Calculated properties

- alpha-Al2O3 [R-3c], Na on Al's site, charge -1, spin 1/2, about C1 symmetry, nucleus: Al with 6 O at 1.86 to 1.97 Å, 2.92 Å from the atom with the most spin: PBEsol on HSE06 geometries (remark: the isotropic part lacks core polarization) isotropic hyperfine parameter a for ²⁷Al -6.46 MHz, ²⁷Al anisotropic hyperfine constant b (A∥ = a + 2b) 0.54 MHz